Q: What does a collision-limit estimate on ωB97M(2)//PBE0-D3(BJ) give for the gas-phase reaction TaCl2 → TaCl + Cl (remark: not checked against measurements; a ground state's spin is unsure; spin-orbit coupling is treated only roughly; the program warned about an electronic state)?
A: The log10 of the upper-bound first-order rate constant (s⁻¹) in the high-pressure limit at 200 °C is -42.6, the log10 of the upper-bound first-order rate constant (s⁻¹) in the high-pressure limit at 300 °C is -32.3 and the log10 of the upper-bound first-order rate constant (s⁻¹) in the high-pressure limit at 400 °C is -25.1.

Q: What does hybrid DFT (HSE06) give for Re_Si in β-Si3N4 in P6_3/m, #176 (in its lowest form at each charge) (remark: the supercell may bias an open shell's anisotropy; not checked against measurements)?
A: The change in defect formation energy at -1.5% volumetric strain under hydrostatic deformation, charge state 0 is 185 meV, the change in defect formation energy at +1.5% volumetric strain under hydrostatic deformation, charge state 0 is -184 meV, the ΔE_form (-2% biaxial strain, (001) plane, q = 0) is 227 meV, the ΔE_form (+2% biaxial strain, (001) plane, q = 0) is -265 meV, the strain-induced shift in formation energy for the lowest-energy defect orientation, uniaxial stress along [100], -1% strain, q = 0 is -29 meV and the strain-induced shift in formation energy for the lowest-energy defect orientation, uniaxial stress along [100], +1% strain, q = 0 is -101 meV.

Task: estimate the B2GP-PLYP-D3(BJ)//ωB97X-D3(BJ) result for the GaH(OH)⁺ + H + 2e⁻ channel in electron ionization of gaseous GaH2(OH) (remark: not checked against measurements).
Answer: thermochemical threshold at 0 K 10.51 eV

Q: What does DFT (r2SCAN) give for an In atom (bonded to 6 O at 2.09 to 2.48 Å) in low-density amorphous InGaZnO4 (4.75 g/cm³) (defect-free, quenched sample 2) (remark: such values missed their lab check, which had only other elements; a learned potential made the glass)?
A: The ¹¹⁵In nuclear quadrupole coupling constant (C_Q) is -214 MHz and the EFG tensor asymmetry is 0.82.

Task: estimate the DFT (PBEsol) result for the band of the bend of SiH bonded to Ge and two Si (mixed with the bend of SiH bonded to three Si; 3 modes per cell) at the reacting site before the step SiH2Cl2(g) → SiHCl2* + H* (at two bonded surface atoms (bare Ge and bare Ge)) on otherwise H-passivated (110) surface of Si (1.3 nm² cell) (remark: not checked against measurements).
Answer: absolute IR intensity A per cell (E-field perpendicular to the surface) 1.9 km/mol

Q: What does optB88-vdW//rev-vdW-DF2 give for the reaction AlCl* → Al* + Cl* on Mo(321) (remark: the same calculation in rev-vdW-DF2 missed its lab check)?
A: The activation energy from the adsorbed reactant is 0.06 eV and the transition-state energy relative to the gas-phase reactant is -3.42 eV.

Task: estimate the r2SCAN+rVV10 on rescaled rev-vdW-DF2 geometries result for substitutional Ta on one Al site 4.0 Å below the Al-terminated Al3Ti(110) surface (remark: the same calculation in rev-vdW-DF2 missed its lab check on pure metals).
Answer: ΔE_sub (Ta from Ta(s), Al to Al(s)) 0.62 eV

Q: What does r2SCAN+rVV10 give for an inhibitor layer of pinacolborane (bound by HBpin → BC6H12O2* + ½ H2) on clean (0001) facet of Ru (1.57 nm² cell, 0.6 molecules per nm²)?
A: The fraction of the surface shadowed by the molecules' van der Waals spheres is 0.25, the maximum gap diameter, d_max is 8.8 Å and the mean thickness of the molecular layer, from the surface to each molecule's top atom is 5.4 Å.

Task: estimate the HSE06 on r2SCAN+rVV10 geometries result for Hf0.5Zr0.5O2 (polar orthorhombic Pca2₁) doped with Gd on 6.25% of the cation sublattice and charge-balanced by vacancies on 1.56% of O sites ((111) film at -2% biaxial strain, one quasi-random Hf15Zr15Gd2O63 cell, uniform polarization reversal with oxygen crossing the cation planes, through Pbcm) (remark: 4f levels left out).
Answer: theoretical band gap (at the transition state) 4.88 eV

Task: estimate the harmonic transition-state theory on optB88-vdW//rev-vdW-DF2 result for *CF2O → *CFO + *F over Cu(111) (remark: the same calculation in rev-vdW-DF2 missed its lab check on barriers).
Answer: log10 of the forward rate coefficient in s⁻¹ at 200 °C 6.7, log10 of the forward rate coefficient in s⁻¹ at 300 °C 7.4, log10 of the forward rate coefficient in s⁻¹ at 400 °C 7.9, log10 of the site-normalized backward rate constant in s⁻¹ at unit coverages, 300 °C 4.7 and log10 of the reactive sticking probability at 300 °C -5.7

Q: What does DFT (PBEsol) give for Li2BaMg2Si2 in R-3m, #166 (r2SCAN structure) (remark: it has a gap, or nearly one, in some functional, so may be no metal)?
A: The ⟨vF⟩ is 3.87 ×10⁵ m/s.

Q: What does r2SCAN+rVV10 give for an O atom (in C2F3O; bonded to C, and to Si of the surface) of reacted CF3COOH (split into OH (on Si) and C2F3O (on Ni and Si)) on bare NiSi(010), in the setting Pnma, whose b is the shortest axis (coverage 0.89 per nm²) (remark: the thin slab distorts; the surface is metastable, as it has a lower form; other products may be lower)?
A: The d(O–C) is 1.39 Å, the adsorbate–surface O–Si bond length is 1.67 Å and the vertical position with respect to the top non-H surface atom prior to adsorption is 1.4 Å.